Computed values

r2SCAN+rVV10 gives InGa3Se6 [P-3m1] a net spin moment of 0.00 μ_B/atom.
HSE06 hybrid DFT predicts that Mn3Te2Cl4 [Pnnm] has a computed band gap of 1.72 eV.
r2SCAN meta-GGA gives YGaO3 [I41/a] (no spin) a D_calc of 5.61 g/cm³ and an E_coh per atom of 6.12 eV per atom.
r2SCAN+U+rVV10 gives CrSi4O11 [P1] a D_calc of 2.45 g/cm³ and an E_compound − E_competing phases of 69 meV/atom.
r2SCAN+rVV10 gives AsSe [C2/m] a net spin moment of 0.00 μ_B/atom.
r2SCAN+rVV10 gives RuWO5 [P2_1/c] a net spin moment of 0.00 μ_B/atom.
r2SCAN+rVV10 predicts that GeTaWS7 [P-1] has an average volume per atom of 21.6 Å3/atom.
r2SCAN meta-GGA gives Co3Ni4Ge [R-3m] a ΔH_f of -0.02 eV per atom.